DFT results

α-quartz SiO2(0001) with 9.7 geminal silanols per nm², N atom (in C6H20AlN3; bonded to H, 2 C and Al; donating an H bond to O; N-C 1.48 to 1.49 Å, N-Al 1.98 Å) of reacted Al(NMe2)3 (turned into C6H20AlN3 (with H2 from the slab, on O)), coverage 0.70 per nm²; PBEsol ΔSCF on r2SCAN+rVV10 geometries (remark: its lab check passed, but had no case like this; other products may be lower); binding energy E_b of the nitrogen 1s level with respect to the vacuum level of the surface without adsorbates (calibrated to one measured line): 407.10 eV